WC run on ordered Cd0.6Zn0.4Se0.4Te0.6 (R3m), under +4.5% shear between [1-100] and [0001] finished: calculated smallest direct gap = 0.328 eV
TM run on ZrOTe (P63mc) (remark: doubtful: it includes the strain energy of another functional's geometry) finished: energy of formation = -2.04 eV per atom